Crystal & Symmetry & Case & Method & Result & lab value \\
\hline
Na3Ag2Au7 & R-3m & - & r2SCAN & magnetization M 0.0 Bohr magnetons per atom & - \\
nickel sulfate & Cmcm, no. 63 & - & r²SCAN+U & mass density 4.00 g cm⁻³; decomposition energy (negative if stable) -102 meV per atom & density 4.01 g/cm³ (orthorhombic, 298 K) \\
PdNi$_6$Co & P4/mmm, no. 123 & - & r2SCAN & mass density 9.62 g cm⁻³; cohesion energy 4.55 eV per atom & - \\
Li3FeN2 & Ibam & double counting: following, kelvin: 600 & PBEsol+DMFT at 600 K, paramagnetic & band gap of the paramagnetic state from DMFT 0.6 eV; largest long-time local moment (z component, paramagnetic DMFT) 4.2 Bohr magnetons; largest unscreened (instantaneous) local moment along one axis within DMFT 4.24 Bohr magnetons & - \\